DFT results

Crystal & Case & Method & Remark & ΔE_ZPE (free gas + empty glass → pre-reactive complex) [eV] & Change in zero-point energy on reaction (from the free molecule and the empty glass) [eV] \\
\hline
porous organosilicate glass (SiCOH) with a CH3:Si ratio of 2:3 (Si₂₇C₁₈O₄₅H₅₄ model) & reaction Si-O + H2S → Si-SH + H-O of one molecule with one Si-O bond, for one representative 1.61 Å Si–O bond, attacked Si coordinated by 4 O, leaving O by 2 Si, Si–O–Si angle 149° & r²SCAN+rVV10 & the glass is a bond-switching model & 0.04 & 0.13 \\